Simulation summary

Crystal  Symmetry  Case  Method  Theoretical E_gap [eV]
YBiO2I2  P4mm  +3% biaxial strain parallel to (001)  evGW@r2SCAN  3.28
ordered MgTe0.25Se0.75  Pm-3m  -  PBEsol0  2.61